First-principles data

compound	symmetry	theory	Fermi-level DOS projected onto Eu 5d orbitals (per eV per Eu atom)	Fermi-level DOS projected onto Eu 4f orbitals (per eV per Eu atom)	Fermi-level DOS projected onto Y 4d orbitals (per eV per Y atom)	Fermi-level DOS projected onto Pd 4d orbitals (per eV per Pd atom)
EuYPd2	Amm2	r²SCAN	0.55	0.70	0.73	0.10